Sc5Co4Ga (space group P4/mmm), +1.6% uniaxial strain along [100] / SevenNet-l3i5 (machine-learned potential) / strain energy 1.215 meV per atom / applied uniaxial stress (σ > 0 for tension) 1.492 GPa